First-principles data

[PET-OMat-S (machine-learned potential)] BaLa3Ag4 [P4/mmm], substitutional In on the Ag site, on 1 of 16 sublattice sites: ΔE_sub = -0.62 eV
[PET-OMAD-S (machine-learned potential)] CuAl5 [P4/mmm], substitutional Si on the Al site (site 1 of 3), on 1 of 20 sublattice sites: ΔE_sub = 0.25 eV
[r2SCAN+SOC] Zr2ZnGa3 [R-3m], substitutional Y on the Zr site, on 1 of 8 sublattice sites: ΔE_sub = 0.16 eV
[r2SCAN+D3(BJ)] AgH4WNS4 [I-4], substitutional P on the N site, on 1 of 4 sublattice sites: ΔE_sub = 2.03 eV
[DFT (PBEsol)] V2AlC MAX phase [P63/mmc], Cl substituting for C, 1 in 8: ΔE_sub = 3.13 eV
[DFT (r2SCAN)] Te4O9 [R-3], substitutional Nb on the Te site (6-fold site), on 1 of 8 sublattice sites (remark: doubtful: it includes the strain energy of another functional's geometry): ΔE_sub = -4.99 eV
[SevenNet-l3i5 (machine-learned potential)] ordered In0.5Ga0.5P0.375As0.625 [P3m1], substitutional S on the P site (next to 3 Ga and 1 In), on 1 of 9 sublattice sites: ΔE_sub = -0.48 eV
[hybrid DFT (HSE06)] Ba2Se3 [Cmc21], substitutional Ca on the Ba site, on 1 of 12 sublattice sites: ΔE_sub = 0.60 eV
[DFT (PBEsol)] HgTl4S2 [P-1], substitutional As on the S site, on 1 of 10 sublattice sites: ΔE_sub = 1.49 eV
[DFT-LDA] Ba2MgP2 [Ibam], O substituting for P, 1 in 12 (remark: doubtful: it includes the strain energy of another functional's geometry): ΔE_sub = -2.10 eV
[DFT-LDA] ordered Mg0.5Zn0.5Ag [Fm-3m], substitutional Pb on the Mg site, on 1 of 8 sublattice sites (remark: doubtful: it includes the strain energy of another functional's geometry): ΔE_sub = 1.71 eV
[PET-OMat-S (machine-learned potential)] SrRhCoSi2 [I-4m2], substitutional Ge on the Si site, on 1 of 10 sublattice sites: ΔE_sub = 0.30 eV
[r2SCAN+rVV10] delta-WN [P-6m2], As substituting for N, 1 in 18 (remark: doubtful): ΔE_sub = 3.40 eV
[DFT (r2SCAN)] ZrAuZn2 [F-43m], substitutional Al on the Zn site (next to 4 Au and 4 Zn), on 1 of 16 sublattice sites: ΔE_sub = -0.06 eV
[DFT (r2SCAN)] Ti2Sn [P63/mmc], Zr substituting for Ti (14-fold site), 1 in 24: ΔE_sub = -0.24 eV
[DFT (r2SCAN)] ZrCoNiSn [F-43m], Fe substituting for Co, 1 in 8 (remark: doubtful: the cells may be in different spin or electronic states, so their differences needn't come from the stated change): ΔE_sub = -1.92 eV
[vdW-DF3-opt1] V7Al [R-3m], Tl substituting for Al, 1 in 4 (remark: doubtful: it includes the strain energy of another functional's geometry): ΔE_sub = 1.63 eV
[GAM] Y3SnTe2 [C2/c], substitutional Se on the Te site (site 2 of 2), on 1 of 12 sublattice sites (remark: doubtful: it includes the strain energy of another functional's geometry): ΔE_sub = -0.68 eV
[optB88-vdW] Sn3O4 [P21/c], substitutional Pt on the Sn site (6-fold site), on 1 of 12 sublattice sites (remark: doubtful: it includes the strain energy of another functional's geometry): ΔE_sub = 3.26 eV
[hybrid DFT (HSE06)] L12 TiPt3 [Pm-3m], Gd substituting for Ti, 1 in 8: ΔE_sub = -0.33 eV
[DFT-LDA] ZrS [P4/nmm], substitutional Ir on the Zr site, on 1 of 16 sublattice sites (remark: doubtful: it includes the strain energy of another functional's geometry): ΔE_sub = 2.78 eV
[PET-OMat-S (machine-learned potential)] FeRh2Se4 [P-1], substitutional Cr on the Fe site, on 1 of 4 sublattice sites: ΔE_sub = -0.52 eV
[DFT (r2SCAN)] Hf4SnSe8Te2 [P3m1], substitutional As on the Te site (site 1 of 2), on 1 of 6 sublattice sites (remark: doubtful: it includes the strain energy of another functional's geometry): ΔE_sub = 1.07 eV
[DFT (PBEsol)] Ba2HfFeO6 [Fm-3m], Cl substituting for O, 1 in 18: ΔE_sub = 2.04 eV